DFT results

In7GaAsSb7 [R3m, no. 160], +2.4% axial strain along [0001] at fixed cross-section
functional: GGA-PBE
energy relative to the unstrained cell: 4.491 meV/atom
uniaxial stress, positive in tension: 1.704 GPa

In5P4As [I-4, no. 82]
functional: HSE06@PBE
calculated smallest direct gap: 0.877 eV